Calculated properties

Crystal, Space group, System, measured, Functional, Remark, Result
ScZrTc3Ru, P63mc, spin-orbit: if heavy, -, linear response in r2SCAN, -, electron-phonon coupling λ 0.61
PbIn2S4, Pnma, -, PbIn2S4 (monoclinic): density = 5.23 g/cm³ (calculated from X-ray cell), r2SCAN, -, density 5.93 g/cm³; energy above competing phases -4 meV/atom; cohesive energy 3.52 eV/atom
RhIrS3, R-3, "temperature: 600, bands: hse06, carriers: holes, doping: 19", -, "strained cells' levels (r2SCAN, without spin-orbit coupling)", -, holes' deformation potential 2.4 eV
Fe2Al, I4/mmm, -, -, r2SCAN, -, energy of formation -0.2 eV per atom
Cu2HgSnTe4, I-4, (114) surface, -, r2SCAN+rVV10, -, surface energy 0.5 J/m²
Dy2Si2O7, P-1, -, "density = 6.06 g/cm³ (type B (triclinic), powder, 293 K, pycnometer)", r2SCAN, -, density 6.26 g/cm³; energy above competing phases -17 meV/atom
Co3BeSi4, Immm, -, -, r2SCAN, -, volume 12 Å³ per atom
K2MoO4, C2/m, gap: G0W0, -, the Bethe-Salpeter equation (on r2SCAN's bands), -, binding energy of the lowest singlet exciton by the Bethe-Salpeter equation 3.039 eV; height of the first bright exciton above the lowest singlet 362 meV; separation of the lowest singlet from the first that isn't dark 362 meV; total oscillator strength of the first bright exciton 0.10 per nm³; best-polarised oscillator strength of the first bright exciton 0.3 per nm³; height of the lowest singlet exciton above the lowest triplet 417.2 meV
orthorhombic antiperovskite Ba3GeO, -, -, -, r2SCAN, -, "electronic permittivity 13.63; lowest optical vibration at Γ 33 cm⁻¹; highest vibration at Γ, with the longitudinal shift 297 cm⁻¹; mean frequency of the polar vibrations 87 cm⁻¹"
HgCdZn, I4mm, -, -, G₀W₀@r2SCAN, -, lifetime of electrons at 2 eV by G0W0 16.9 fs; inelastic mean free path of electrons at 2 eV by G0W0 25.7 nm; inelastic mean free path of electrons at 5 eV by G0W0 4.9 nm; lifetime of holes at 2 eV by G0W0 11.6 fs; inelastic mean free path of holes at 2 eV by G0W0 15.6 nm
Zn2GeO4, R-3, -, band gap = 4.68 eV, HSE06, -, calculated band gap 4.1 eV
TiPt2Zn, Fm-3m, (111) facet, -, r2SCAN, -, surface energy 1.6 J/m²
ZnCo2O4, Fd-3m, temperature: 300, -, Boltzmann equation in r2SCAN, -, "mean lattice thermal conductivity at 300 K by the Boltzmann equation in r2SCAN 57.73 W/(m K); lattice thermal conductivity in its worst direction at 300 K by the Boltzmann equation in r2SCAN 57.73 W/(m K); ratio of the best direction's lattice thermal conductivity to the worst's at 300 K by the Boltzmann equation in r2SCAN 1.00; mean width of the phonons, as a share of their frequency, at 300 K by the Boltzmann equation in r2SCAN 0.32 %; share of the lattice thermal conductivity that is tunnelling between modes at 300 K by the Boltzmann equation in r2SCAN 1.18 %"
Cs2CuCdGaS4, Ima2, -, -, HSE06, -, calculated least direct gap 2.97 eV
ZnAl2SiN4, P-42m, (212) surface, -, r2SCAN, may be polar, surface energy 3.0 J/m²
CaGeTe2, R-3m, -, -, r2SCAN's bands fitted to HSE06's (with spin-orbit coupling), -, "band gap of the bands used, in HSE06 with spin-orbit coupling, negative for an overlap 1.85 eV"
CsSnTeF, P4mm, -, -, HSE06, -, calculated least direct gap 0.69 eV
Mg4O, R-3m, -, -, r2SCAN, -, energy of formation -1.0 eV per atom
Ba2MgWO6, Fm-3m, temperature: 300, -, "Boltzmann equation in PET-MAD, on a structure that the potential relaxed and DFT didn't", -, "mean lattice thermal conductivity at 300 K by the Boltzmann equation in a learned potential 8.40 W/(m K); lattice thermal conductivity in its best direction at 300 K by the Boltzmann equation in a learned potential 8.40 W/(m K); lattice thermal conductivity in its worst direction at 300 K by the Boltzmann equation in a learned potential 8.40 W/(m K); ratio of the best direction's lattice thermal conductivity to the worst's at 300 K by the Boltzmann equation in a learned potential 1.00; mean lattice thermal conductivity with one isotope of each element at 300 K by the Boltzmann equation in a learned potential 8.51 W/(m K); mean width of the phonons, as a share of their frequency, at 300 K by the Boltzmann equation in a learned potential 1.38 %"
Sc4Nb4MoC4N5, P-3m1, -, -, PBEsol, -, volume 11 Å³ per atom
chalcopyrite BeGeAs2, -, temperature: 300, -, r2SCAN+rVV10, -, lattice thermal conductivity in its best direction at 300 K by the Boltzmann equation in r2SCAN 47.65 W/(m K); mean lattice thermal conductivity with one isotope of each element at 300 K by the Boltzmann equation in r2SCAN 49.71 W/(m K); share of the heat-carrying phonons' scattering that is by four-phonon collisions at 300 K by the Boltzmann equation in r2SCAN 6.1 %; free path beyond which half of the heat is carried at 300 K by the Boltzmann equation in r2SCAN 389.2 nm; lattice thermal conductivity along a at 300 K by the Boltzmann equation in r2SCAN 47.65 W/(m K); lattice thermal conductivity along b at 300 K by the Boltzmann equation in r2SCAN 47.65 W/(m K)
SrCuAl3, I4mm, -, -, r2SCAN, -, logarithmic mean energy of the phonons that couple in r2SCAN 20.3 meV; product of λ and the phonons' mean square energy in r2SCAN 186 meV²
Ca4LaIr, I4/m, -, -, PBEsol, -, shear modulus 15 GPa; Young's modulus 37 GPa
Hg2Mo2As3PSe4, Pm, -, -, DD-RSH-CAM with spin-orbit coupling, -, calculated band gap 1.0 eV